DFT results

With r²SCAN+rVV10, we obtain for Zr3Tc2In [P4/mmm] a crystal density of 8.50 g/cm^3, an energy relative to competing phases of -14 meV/atom, an atomization energy per atom of 6.11 eV/atom and a N(EF) of 0.56 per eV per atom. With r²SCAN+rVV10, we obtain for PbY2O2 [I4/mmm] a crystal density of 6.81 g/cm^3, an energy relative to competing phases of -24 meV/atom, an atomization energy per atom of 6.34 eV/atom and a N(EF) of 0.24 per eV per atom. With r²SCAN, we obtain for UCu4Si2 [Pnnm] a crystal density of 8.86 g/cm^3, an energy relative to competing phases of 65 meV/atom, an atomization energy per atom of 4.58 eV/atom and a N(EF) of 0.44 per eV per atom. With r²SCAN, we obtain for ErNi2B [Pnma] a crystal density of 9.92 g/cm^3, an energy relative to competing phases of 142 meV/atom and a N(EF) of 0.65 per eV per atom. Calculations on Hf15CuGe16 [Cm] with GGA-PBEsol yield a crystal density of 11.37 g/cm^3, an energy relative to competing phases of 62 meV/atom and a N(EF) of 0.39 per eV per atom. Calculations on Ti3Co5 [Cmmm] with r²SCAN yield a crystal density of 7.23 g/cm^3, an energy relative to competing phases of 28 meV/atom, an atomization energy per atom of 4.99 eV/atom and a N(EF) of 0.45 per eV per atom. With r²SCAN+rVV10, we obtain for Zr2CoSi2 [C2/m] a crystal density of 6.22 g/cm^3, an energy relative to competing phases of -6 meV/atom, an atomization energy per atom of 6.23 eV/atom and a N(EF) of 0.37 per eV per atom. Calculations on Sr3MgSn3 [C2/m] with r²SCAN yield a crystal density of 4.66 g/cm^3, an energy relative to competing phases of 26 meV/atom, an atomization energy per atom of 3.12 eV/atom and a N(EF) of 0.23 per eV per atom. Calculations on Li5GeP3 [C2/c] with r²SCAN yield a crystal density of 2.23 g/cm^3, an energy relative to competing phases of 64 meV/atom, an atomization energy per atom of 3.04 eV/atom and a N(EF) of 0.09 per eV per atom. When Li5GeP3 (CaF2 type, Fm-3m) is measured, the density is 2.18 g/cm³ (X-ray density). With r²SCAN, we obtain for Ti9SnO20 [C2/m] a crystal density of 4.54 g/cm^3, an energy relative to competing phases of 23 meV/atom and an atomization energy per atom of 6.57 eV/atom. Calculations on Cu2ZnGeTeS3 [Cm] with r²SCAN yield a crystal density of 4.96 g/cm^3, an energy relative to competing phases of 52 meV/atom and an atomization energy per atom of 3.47 eV/atom. With r²SCAN+rVV10, we obtain for C14 YRu2 a crystal density of 9.23 g/cm^3, an energy relative to competing phases of -116 meV/atom, an atomization energy per atom of 6.21 eV/atom and a N(EF) of 1.00 per eV per atom. Calculations on ordered MgZr1.5Ti0.5C [R3m] with r²SCAN yield a crystal density of 4.54 g/cm^3, an energy relative to competing phases of 34 meV/atom, an atomization energy per atom of 5.58 eV/atom and a N(EF) of 0.39 per eV per atom. With r²SCAN, we obtain for Zn4Sn3MoP16O48 [P1] a crystal density of 3.27 g/cm^3, an energy relative to competing phases of 89 meV/atom and an atomization energy per atom of 5.04 eV/atom. With r²SCAN+rVV10, we obtain for LaMgGa4 [P6/mmm] a crystal density of 6.07 g/cm^3, an energy relative to competing phases of 15 meV/atom, an atomization energy per atom of 3.53 eV/atom and a N(EF) of 0.29 per eV per atom. With r²SCAN, we obtain for TiTaAl6 [P4/mmm] a crystal density of 5.18 g/cm^3, an energy relative to competing phases of 2 meV/atom, an atomization energy per atom of 4.68 eV/atom and a N(EF) of 0.25 per eV per atom. With r²SCAN, we obtain for YZr15N16 [Im-3m] (spin-unpolarized) a crystal density of 7.16 g/cm^3, an atomization energy per atom of 7.13 eV/atom and a N(EF) of 0.34 per eV per atom. With r²SCAN, we obtain for MgSn2O5 [Cmcm] a crystal density of 5.46 g/cm^3, an energy relative to competing phases of 57 meV/atom and an atomization energy per atom of 4.90 eV/atom. Calculations on NaV6Se8 [R-3] with r²SCAN+rVV10 yield a crystal density of 5.20 g/cm^3, an energy relative to competing phases of 132 meV/atom, an atomization energy per atom of 4.44 eV/atom and a N(EF) of 0.58 per eV per atom. Calculations on V15CuC8 [Cm] with r²SCAN yield a crystal density of 5.95 g/cm^3, an energy relative to competing phases of 104 meV/atom, an atomization energy per atom of 6.07 eV/atom and a N(EF) of 0.43 per eV per atom. Calculations on CaZn2P2 [P-3m1] with r²SCAN+rVV10 yield a crystal density of 4.11 g/cm^3, an energy relative to competing phases of -105 meV/atom and an atomization energy per atom of 3.38 eV/atom. With r²SCAN, we obtain for ZrBr [Fm-3m] (spin-unpolarized) a crystal density of 6.65 g/cm^3, an atomization energy per atom of 3.46 eV/atom and a N(EF) of 1.03 per eV per atom. Calculations on weberite-type Ag2Te2O7 with r²SCAN yield a crystal density of 6.84 g/cm^3, an energy relative to competing phases of -1 meV/atom, an atomization energy per atom of 3.51 eV/atom and a N(EF) of 0.09 per eV per atom. With r²SCAN+rVV10, we obtain for Sb2Se2S [Pnma] a crystal density of 5.30 g/cm^3, an energy relative to competing phases of 0 meV/atom and an atomization energy per atom of 3.11 eV/atom.